First-principles data

Formula & System & Method & Remark & Result \\
\hline
fluorine substituting for oxygen in amorphous indium gallium oxide with In:Ga = 1:5 & at an O site with original Ga–O bond lengths of 1.84, 1.90 and 1.98 Å & DD-PBE0 & a learned potential made the glass; not checked against measurements; one site in one model; one of its charges may have a lower form & E$_{c}$ − ε(−/+) -0.41 eV \\
O_i in a-In-Ga-Zn-O (In:Ga:Zn = 3:2:1) & at a site where it rests at charge 0 as a peroxide ion, with O bonded to Ga at 1.89 Å, Ga at 2.06 Å, and O bonded to Ga at 2.08 Å, In at 2.15 Å, In at 2.34 Å & HSE06 (relaxed in HSE06) & a learned potential made the glass; not checked against measurements, and a related check on crystals missed; the RPA puts such levels lower in energy; one site in one model & E$_{c}$ − ε(2−/0) 0.93 eV \\
O_i in amorphous InGaZnO$_{4}$ & at a site where it rests at charge 0 as a peroxide ion, with O bonded to Ga at 2.04 Å, Zn at 2.16 Å, In at 2.27 Å, and O bonded to Ga at 2.06 Å, Ga at 2.15 Å, In at 2.42 Å & HISS & a learned potential made the glass; not checked against measurements, and a related check on crystals missed; a single hole may be bound too weakly; one site in one model; includes a lasting rearrangement of the glass; a lower form of another sort isn't counted & E$_{c}$ − ε(2−/−) 1.93 eV; ε(2−/−) − E$_{v}$ 1.56 eV \\